{"formula": "wurtzite GaN", "sg": "P6₃mc, hexagonal", "case": "Ca atom occupying a Ga lattice site complexed with a Zn atom occupying a Ga lattice site, charge -1, spin 1/2, about Cs symmetry, nucleus: Ca with 4 N at 2.21 to 2.26 Å, part of the defect, 2.23 Å from the atom with the most spin", "xc": "r2SCAN on HSE06 geometries", "remark": "the isotropic part lacks core polarization", "isotropic ⁴³Ca hyperfine coupling a [MHz]": -11.1, "axial ⁴³Ca hyperfine coupling b (A∥ = a + 2b) [MHz]": -6.29}
{"formula": "baddeleyite-type HfO₂", "case": "Ca atom occupying a Hf lattice site complexed with an interstitial Cu atom, charge +2, spin 1/2, about C1 symmetry, nucleus: Ca with 7 O at 2.18 to 2.39 Å and 1 Cu at 2.56 Å, part of the defect, 2.37 Å from the atom with the most spin", "xc": "PBEsol on HSE06 geometries", "remark": "the isotropic part lacks core polarization", "isotropic ⁴³Ca hyperfine coupling a [MHz]": -0.94, "axial ⁴³Ca hyperfine coupling b (A∥ = a + 2b) [MHz]": -1.26}